Computed values

With r2SCAN+rVV10, we obtain for a shorted capacitor of wurtzite Al0.67Sc0.33N (0001) between Pt(111) electrodes (8 cation planes thick, ordered alloy with zigzag chains of the rarer cation, fcc Pt strained to fit the film, abrupt single-domain model, polarized from bottom to top, with one N vacancy in the layer of cation plane 3 from the bottom, one per 55 Å², neutral cell, planes counted from the interface that the polarization points away from) (remark: not checked against measurements) a density of states at the Fermi level in cation plane 1 of 0.020 per eV per cation, a density of states at the Fermi level in cation plane 2 of 0.0036 per eV per cation, a density of states at the Fermi level in cation plane 3 of 0.00066 per eV per cation, a density of states at the Fermi level in cation plane 4 of 0.00012 per eV per cation, a density of states at the Fermi level in cation plane 5 of 0.00028 per eV per cation and a density of states at the Fermi level in cation plane 6 of 0.00064 per eV per cation.

With r2SCAN+rVV10, we obtain for the band of the Si-O stretch of OH bonded to Si (mixed with the bend of OH bonded to Si; motion of the slab's own bonds; 8 modes per cell) at the reacting site before the step O-H* + HfCl4 → O-HfCl3* + HCl on Q³ α-cristobalite SiO2(101) surface (4.9 SiOH nm⁻²) (1.6 nm² per periodic cell) (remark: not checked against measurements) an infrared intensity (per cell, field normal to the surface) of 620 km/mol.

With LAK on r2SCAN geometries, we obtain for an O atom (bonded to 3 Ga; 2.78 Å from the defect) at an O vacancy (charge +2; the missing O was bonded to 2 Ga and 1 Zn; nearest metals Ga at 2.2 Å, Zn at 2.5 Å, Ga at 2.9 Å, Ga at 3.0 Å and Ga at 3.2 Å) in a-In–Ga–Zn–O with cation ratio In:Ga:Zn = 1:4:1 (remark: such values missed their lab check; a learned potential made the glass; includes a lasting rearrangement of the glass) a quadrupole coupling C_Q of ¹⁷O of 6.30 MHz.

Calculations on P on Al's site in wurtzite AlN [P63mc] (charge -2, P relaxed off the site) with HSE06 (partly with r2SCAN force constants) + T-matrix (remark: not checked against measurements; the defect's scattering is probably a little low; a charged defect's resonance can depend on the cell's size) yield a lowest resonant phonon-scattering frequency (sharp or broad, from the scattering phase shifts) of 3.2 THz.

With harmonic transition-state theory on r2SCAN+rVV10//rev-vdW-DF2, we obtain for the reaction Ru(CH2CHCH2)2(cod)* → Ru(CH2CHCH2)(CH2CCH2)(cod)* + H* on Ru(0001) precovered with 7.5 NH per nm² (1.59 nm² cell, cod: 1,5-cyclooctadiene) (remark: the same calculation in rev-vdW-DF2 missed its lab check on clean surfaces' barriers; the layer has a lower arrangement that the search missed; may be too fast, as any rise to the separated fragments isn't counted) a log10 of the forward rate constant in s⁻¹ (200 °C) of 9.9, a log10 of the forward rate constant in s⁻¹ (300 °C) of 10.4 and a log10 of the forward rate constant in s⁻¹ (400 °C) of 10.8.

Calculations on an iron atom occupying an aluminum lattice site in cubic ordered AlSb0.125As0.875 [F-43m, #216] (ordered alloy, 16e Wyckoff site, mixed As3Sb1 coordination shell, average bond length 2.49 Å) with DD-RSH-CAM (remark: this method missed its lab check on levels) yield a zero phonon line (electron capture at charge 0) of 1.02 eV, a relaxation energy (electron capture at charge 0) of 0.10 eV, an emission peak if radiative (electron capture at charge 0) of 0.92 eV and an emission width at 300 K (electron capture at charge 0) of 0.17 eV.

Calculations on gaseous IrBr(CO) (name: bromo(carbonyl)iridium) with G0W0@ωB97X-D3(BJ)//ωB97X-D3(BJ) (remark: not checked against measurements) yield a binding energy of occupied level 13 (counted from the highest, with levels of like energy grouped) of 19.9 eV, a binding energy of occupied level 14 (counted from the highest, with levels of like energy grouped) of 23.1 eV and a binding energy of occupied level 15 (counted from the highest, with levels of like energy grouped) of 35.5 eV.

With HSE06 hybrid DFT, we obtain for an interstitial gold atom in argutite (germanium oxide) (at the global minimum of its migration energy profile) (remark: not checked against measurements) a relaxation volume (charge +1, Fermi level at the valence band top) of 25.1 Å³ and a relaxation volume (charge +1, Fermi level at the conduction band bottom) of 33.6 Å³.

With HSE06 on r2SCAN geometries, we obtain for the recoil ejection of H from the surface of Si(110), with one H on each top Si atom, then modified (added H: 3.2 per nm²) (kick along the outward normal to the H atom, which has 1 H-Si bond to the surface and is outermost, 1.25 nm² cell at 0 K) (remark: the same calculation in r2SCAN missed its lab check on differences between elements' cohesive energies) a frozen-atom removal energy (to take neutral H far away with every atom frozen) of 3.80 eV.

With HISS, we obtain for Sc on Hf's site next to a vacancy of O in HfZrO4 [Pc] (on the O site with 2 Hf + 2 Zr neighbours at a mean 2.19 Å, net spin 1 μB at charge -2 and 0 μB at charge -3, in a metastable form at charge -3) (remark: the pair isn't bound at some charges; such barriers missed their lab check, and real ones can be far lower) a classical capture barrier from the configuration-coordinate curves (electron capture at charge -2) of 0.11 eV and a Marcus capture barrier (electron capture at charge -2) of 0.11 eV.

Calculations on the prereaction complex for gas-phase formation of Nb(CH3O)4(HCOO) and CH3OH from Nb(CH3O)5 and HCOOH by protonolysis (singlet spin state) with ωB97X-D3(BJ) yield a H-O distance (bond that the reaction forms) of 1.63 Å and a H-O Mayer bond order (bond that the reaction forms) of 0.10.

With r2SCAN meta-GGA, we obtain for a silicon atom occupying a hafnium lattice site complexed with an interstitial lithium atom in monoclinic hafnium dioxide [P2_1/c, #14] (most favourable atomic arrangement for each defect charge) (remark: not checked against measurements) a lowest principal value of the elastic dipole (positive if it expands the crystal) (charge +1, Fermi level at the valence band top) of -19.0 eV, a middle principal value of the elastic dipole (positive if it expands the crystal) (charge +1, Fermi level at the valence band top) of -4.2 eV and a highest principal value of the elastic dipole (positive if it expands the crystal) (charge +1, Fermi level at the valence band top) of 4.6 eV.

Calculations on a silicon atom occupying a zinc lattice site complexed with a missing oxygen atom in zinc monoxide (net magnetization 1 μB (q = +3), 0 μB (q = +2)) with HSE06 hybrid DFT (remark: one charge is never the lowest (negative U); the pair isn't bound at some charges) yield a transition level above valence band (+3/+2) of 1.21 eV and a transition level below conduction band (+3/+2) of 1.33 eV.

With harmonic transition-state theory on rev-vdW-DF2, we obtain for *CH3CH(CH3)NCHCNC(CH3)CH3 → *CH3CH(CH2)NCHCNC(CH3)CH3 + *H on the Co/Si-terminated CoSi2(110) facet (remark: this method missed its lab check on barriers) a log10 of the forward rate constant in s⁻¹ (200 °C) of 3.9, a log10 of the forward rate constant in s⁻¹ (300 °C) of 5.3, a log10 of the forward rate constant in s⁻¹ (400 °C) of 6.4 and a log10 of the backward rate constant in s⁻¹ (300 °C, per site at unit coverages) of 5.5.

Calculations on H_i near the a-La2O3/a-SiO2 interface (host a-La2O3, depth from interface 1: 4.0 Å, bonded neighbors: 1 O at q = +2, 2 La at q = -1) with HISS (remark: one site in one model; shallow levels aren't counted; its depth differs with its charge) yield a stable charge with the Fermi level at the VBM of amorphous La2O3 of 2 e and a stable charge with the Fermi level at the CBM of amorphous La2O3 of -1 e.

Calculations on the first transition state in the aqueous cleavage of the Si-N bond of Si(NH2)2F-N(SiH3)2 (a cluster model of silicon nitride) by HO2⁻ (keeping its O-O bond) (3 further explicit waters, etchant at 1 mol/L, associative path; at this point: Si-O forms and H transfer) with ωB97M-V/SMD//B3LYP-D4 yield a Si-N Wiberg bond order (bond to the leaving group) of 0.69, an intrinsic atomic orbital charge on the central Si of 1.80 e, an intrinsic atomic orbital charge on the leaving N of -1.34 e and a Si-O Wiberg bond order (forming bond) of 0.20.

With PBEsol on r2SCAN geometries, we obtain for a recoiling Ga atom in ordered In0.5Ga0.5As (CuAu ordered zinc-blende supercell of 144 atoms at 0 K, atom with 4 As bonds kicked with 13.1 eV along [0.79 -1 -0.08], 30° off the nearest bond direction, passing within 0.6 Å of the Ga atom 4.1 Å ahead, single trajectory) (remark: not checked against measurements) an energy stored in the relaxed damage of 3.92 eV.

Calculations on Ir growth on Ir(100) by thermal ALD with (EtCp)Ir(cod)–O2–H2 cycles (doses: 10 Pa for 2 s then 100 Pa for 10 s then 100 Pa for 10 s, with 5 s purges, cod: 1,5-cyclooctadiene) with a mean-field microkinetic model on rev-vdW-DF2 (worse than guessing on published processes) (remark: this model missed its lab check; the model has no sink for the precursor's carbon, so any that stays limits growth; the precursor may go on decomposing, so the real window may end far lower; the film may be impure) yield a lowest temperature of the ALD window (scanned from 50 to 400 °C) of 200 °C.

Calculations on a vanadium atom occupying an aluminum lattice site in rhombohedral lanthanum aluminum oxide [R-3c, #167] (charge +2, atom: O with 1 V at 1.87 Å, 1 Al at 1.98 Å and 4 La at 2.56 to 2.94 Å, 1.9 Å from the defect) with PBEsol ΔSCF on r2SCAN geometries (remark: such values missed their lab check) yield a core-level O 1s binding-energy shift (relative to the perfect crystal) of 0.55 eV.

With r2SCAN+rVV10, we obtain for the etch step *Ta + *OH + HBr(g) → *Ta-Br + H2O(g) (HBr turning OH into H2O) on amorphous Ta2O5 with a surface OH density of 4.7 nm⁻² (before the step the site Ta has bonds to O of 1.86, 1.90, 1.93, 1.97, 2.16 and 2.17 Å, 1.27 nm² slab cell) (remark: not checked against measurements; a barrierless path may exist; a better way to the gas may need less; a higher saddle may lie on the way; one patch of a glass that a learned potential made; the saddle covers only a later part of the step; the surface is metastable, as it has a lower form) an overall barrier (largest rise from any state to a later one, desorption included) of 0.54 eV.

Calculations on single Sn atom on free-standing monolayer 1H-MoTe2 with a single Mo vacancy with RPBE on r2SCAN+rVV10 geometries (remark: the same calculation in r2SCAN+rVV10 missed its lab check) yield a binding energy (at its deepest site, against the free atom, positive if bound) of 3.20 eV, an energy relative to the free atom (at the transition state for passing through) of -1.44 eV, an energy relative to an adatom on the pristine sheet (at its deepest site) of -2.50 eV and an energy relative to an adatom on the pristine sheet (at the transition state for passing through) of -0.74 eV.

With BEEF-vdW on rescaled rev-vdW-DF2 geometries, we obtain for outward fluorine transport at the (110)-oriented rhodium surface (F areal density 1.6 nm⁻², from the energetically preferred site 2.15–4.3 Å below the surface to that in the top 2.15 Å) (remark: not checked against measurements) an overall barrier (without zero-point energy) of 0.05 eV.

Calculations on the etch step (*C)3Si• + CF3I(g) → (*C)3SiI + CF3(g) (the dangling bond taking I from CF3I) on 4H-SiC(0001), with one H on each top Si atom (0.98 nm² cell) with HSE06-D3(BJ)//r2SCAN+rVV10 (remark: not checked against measurements; on the hexagonally stacked one of this polytype's two terraces) yield a reaction energy (from the separated reactants to the separated products) of -1.30 eV, a reaction energy (from the separated reactants to the adsorbed products, before desorption) of -1.38 eV and a desorption energy of the gaseous product of 0.08 eV.

Calculations on a Ga atom (bonded to 4 O at 1.83 to 1.95 Å) in amorphous InGaO_x (In/Ga = 1/2) (non-defective cell, melt-quench realization 3) with HSE06 on r2SCAN geometries (remark: such values missed their lab check; a learned potential made the glass) yield a quadrupole coupling C_Q of ⁷¹Ga of 23.5 MHz.